{"formula": "Sr₂Ga₃Al₄Sn", "sg": "P-4m2, #115", "xc": "r2SCAN", "CIELAB lightness": 81, "color coordinate a*": 1, "CIE b*": -3, "chroma (C*ab)": 3}
{"formula": "rock-salt SnSb", "sg": "Fm-3m", "xc": "r2SCAN+rVV10", "CIELAB lightness": 93, "color coordinate a*": 0.00, "CIE b*": -1, "chroma (C*ab)": 1}